When Sr3FeNb2O9 (space group P-3m1, No. 164) is calculated with DFT-PBEsol (remark: without LO-TO splitting), the highest-frequency Γ mode without LO–TO splitting is 791 1/cm. We ran BEEF-vdW on InAsS (space group P21/m, No. 11) (uniaxially strained by +0.8% along [100]) (remark: without LO-TO splitting) and found that its highest-frequency Γ mode without LO–TO splitting is 277 1/cm. When BaSb2O6 (barium antimonate) (space group P4/mmm, No. 123) (+2% biaxial strain parallel to (001), zero out-of-plane strain) is calculated with hybrid DFT (HSE06) (remark: without LO-TO splitting), the highest-frequency Γ mode without LO–TO splitting is 900 1/cm. When Hf2GaC (space group R-3m) (+1.5% uniaxial strain along [11-20]) is calculated with SevenNet-l3i5 (machine-learned potential) (remark: without LO-TO splitting), the highest-frequency Γ mode without LO–TO splitting is 500 1/cm. When BaClBr (space group Pnma, No. 62) is calculated with DFT (r2SCAN) (remark: without LO-TO splitting), the highest-frequency Γ mode without LO–TO splitting is 165 1/cm. When Cu2ZnSiSe2Te2 (space group Fmm2, No. 42) is calculated with DFT-PBEsol (remark: without LO-TO splitting), the highest-frequency Γ mode without LO–TO splitting is 367 1/cm. We ran HSE12s on HfNbV4 (space group F-43m, No. 216) (remark: without LO-TO splitting) and found that its highest-frequency Γ mode without LO–TO splitting is 232 1/cm. When RuB (ruthenium monoboride) (space group P-6m2, No. 187) (-1% biaxial strain parallel to (10-10)) is calculated with DFT-PBEsol (remark: without LO-TO splitting), the highest-frequency Γ mode without LO–TO splitting is 577 1/cm. When NaRhS2 (space group P-3m1, No. 164) (uniaxially strained by +1% along [11-20]) is calculated with DFT (r2SCAN) (remark: without LO-TO splitting), the highest-frequency Γ mode without LO–TO splitting is 325 1/cm. We ran r2SCAN+D3(BJ)-ATM on RaTiO3 (space group Pm-3m, No. 221) (fixed RaHfO3 cell) (remark: without LO-TO splitting) and found that its highest-frequency Γ mode without LO–TO splitting is 414 1/cm. We ran PET-MAD-S 1.6 (machine-learned potential) on ordered Mg0.25Cd0.5Zn0.25O (space group P3m1, No. 156) (remark: without LO-TO splitting) and found that its highest-frequency Γ mode without LO–TO splitting is 604 1/cm. When Hf2CuNi (space group Amm2) is calculated with SevenNet-0 (machine-learned potential) (remark: without LO-TO splitting), the highest-frequency Γ mode without LO–TO splitting is 184 1/cm.